DFT results

Formula & Space group & System & Theory & Remark & Result & observed \\
\hline
ordered GeS$_{0.5}$Se$_{0.5}$ & Cm & neutral S vacancy ($\mathrm{V_{S}}$) (site 3 of 4), 48-atom simulation cell & DFT-HSE06 & - & calculated HOMO-LUMO gap 0.000 eV & - \\
MgLa$_2$Pd$_3$As$_4$ & P$\bar{4}$m2 & - & DFT-r2SCAN & - & D(E) averaged from about 0.4 eV below to about 0.4 eV above E$_F$ 0.326 states/eV per atom & - \\
Mg2V3O8 & C2/m & - & DFT-HSE06 & - & largest atomic spin magnetic moment 0.832 Bohr magnetons & - \\
CaRuNiSi$_2$(100) slab & I$\bar{4}$m2 & 5.9 Å thick film & DFT-r2SCAN & - & workfunction 4.2 eV & - \\
MnRhCoGa & F-43m & - & MACE-MPA-0 (machine-learned potential) & - & aggregate compressional wave velocity V$_P$ 5.640 km s⁻¹; polycrystalline shear wave velocity 2.956 km s⁻¹; elastic Debye temperature θ$_D$ 417.9 K & - \\
ordered BiSbS$_{0.5}$Te$_{2.5}$ & - & neutral Te vacancy ($\mathrm{V_{Te}}$) (site 3 of 5) in a sheet, 20-atom simulation cell & r²SCAN+D3(BJ) & doubtful & ionization energy 5.0 eV & - \\
LaIrZn & Pnma & neutral La vacancy ($\mathrm{V_{La}}$), 24-atom simulation cell & DFT-r2SCAN & - & mean outward displacement of first-shell atoms from the defect site -0.049 Å; maximum displacement of a host atom from its unrelaxed position 0.185 Å & - \\
HfPd2Ag & P4/mmm & (110) surface, 9.6 Å film & DFT-r2SCAN & - & surface energy 1.5 J/m2 & - \\
RaF$_2$ & Fm$\bar{3}$m & - & PET-MAD-S 1.6 (machine-learned potential) & - & bulk modulus B$_0$ 54 GPa & - \\
Sc3NO3 & P21/m & - & DFT-r2SCAN & - & volume per atom 11 Å³/atom & - \\
Mg$_2$NiSi(11$\bar{2}$0) slab & P6$_3$/mmc & 10.2 Å thick film & DFT (LDA) & doubtful & D(E) averaged from about 0.2 eV below to about 0.2 eV above E$_F$ 0.289 states/eV per atom & - \\
Nb$_3$Se$_2$ & I4/mmm & - & DFT (LDA) & - & calculated energy band gap 0.0 eV & - \\
CdZn5S5Se & R3 & neutral Se-on-Zn antisite (site 2 of 3), 24-atom cell, from the pure elements & DFT-PBEsol & - & defect formation enthalpy ΔH$_f$ 3.3 eV & - \\
LaAu$_4$ & I4/mmm & - & MS-B86bl & - & calculated energy band gap 0.0 eV & - \\
BaPt$_2$As$_2$(100) slab & I4/mmm & 6.7 Å thick film & MACE-MPA-0 (machine-learned potential) & - & surface energy 0.7 J/m2 & - \\
Mg$_2$PtSn & P4/mmm & Al-on-Pt substitution ($\mathrm{Al_{Pt}}$), 1 of 8 replaced & DFT-HSE06 & - & D(E) averaged from about 0.4 eV below to about 0.4 eV above E$_F$ 0.284 states/eV per atom & - \\
MoCu$_5$ & P4/mmm & Pd-on-Cu substitution ($\mathrm{Pd_{Cu}}$) (site 2 of 3), 1 of 45 replaced & SG4 & doubtful & D(E) averaged from about 0.4 eV below to about 0.4 eV above E$_F$ 0.487 states/eV per atom & - \\
ScGe$_2$ & Cmcm & - & r²SCAN+SOC & doubtful & D(E) averaged from about 0.4 eV below to about 0.4 eV above E$_F$ 0.372 states/eV per atom & - \\
Ga2Al5P7 & R3m & Si substituting for P (site 5 of 7), 1 in 21 & DFT (LDA) & - & calculated width of the largest electronic gap close to E$_F$ 1.073 eV; calculated HOMO-LUMO gap 0.000 eV & - \\
Ti$_4$RhBi$_2$ & C2/c & neutral Bi antisite on the Rh site ($\mathrm{Bi_{Rh}}$), 28-atom simulation cell & DFT-r2SCAN & - & mean outward displacement of first-shell atoms from the defect site 0.136 Å; maximum displacement of a host atom from its unrelaxed position 0.164 Å & - \\
tetradymite-type Sb$_2$SeTe$_2$ & - & - & r²SCAN+rVV10 & - & lattice constant a 4.198 Å; c 30.45 Å & a = 4.188, c = 29.937 Å (tetradymite type) \\
CdHgOSe(100) slab & Pca2$_1$ & 6.7 Å thick film & DFT-r2SCAN & - & mean distance to the closest neighbouring atom 2.263 Å; geometric slab thickness excluding atomic radii 5.896 Å; closest atom–atom distance 2.116 Å & - \\
Ir$_5$Rh$_3$ & Cmmm & - & r²SCAN+SOC & - & D(E) averaged from about 0.4 eV below to about 0.4 eV above E$_F$ 1.045 states/eV per atom & - \\
GaAl4Se7 & Pmn21 & - & PBEsol+D3(BJ) & doubtful: the average over energy may be far from the value at the Fermi level itself, and can even change the other way & D(E) averaged from about 0.4 eV below to about 0.4 eV above E$_F$ 0.229 states/eV per atom & - \\